optB88-vdW//r2SCAN+rVV10 run on bare Ru(0001) surface, reaction RuO4 → RuO4* (between the inhibitors) at a full inhibitor layer of butanoic acid (bound by nPrCOOH → C4H7O2* + ½ H2; 6.3 per nm²), less one molecule per cell,, 1.57 nm² cell (remark: not checked against measurements; the adsorbed precursor is ionized, so this holds only at about one per cell; the inhibitors move aside, over an unknown barrier; the top may be a constrained point on the way into the layer) finished: Ea from the adsorbed state = 0.79 eV
transition-state theory on r2SCAN+rVV10 run on bare Cu(111) surface, reaction Ta(NtBu)(NMe2)3 → C10H26N4Ta* + H* (by C-H scission; Ta(NtBu)(NMe2)3 = (tert-butylimido)tris(dimethylamido)tantalum) at a full inhibitor layer of butanethiol (bound by BuSH → C4H9S* + ½ H2; 6.1 per nm²), 1.48 nm² cell, gas at 10 Pa (remark: not checked against measurements; a surface atom is drawn up, over an unknown barrier; from a constrained structure, not a true saddle; the final products' energy is unknown; with estimated vibrations) finished: log10 of the net rate per site in s⁻¹ at 150 °C, ignoring competing reactions = -45.6, log10 of the net rate per site in s⁻¹ at 250 °C, ignoring competing reactions = -37.8, log10 of the net rate per site in s⁻¹ at 350 °C, ignoring competing reactions = -32.5